hybrid DFT (HSE06) gives Ba2LaRhO6 (C2/m) a calculated Eg of 1.16 eV.